First-principles data

Within DFT-r2SCAN, Y$_{2}$NbRu$_{5}$B$_{2}$ (#127) is found to have a permittivity at 633 nm (ε1) of 13 and a permittivity at 633 nm (ε2) of 19.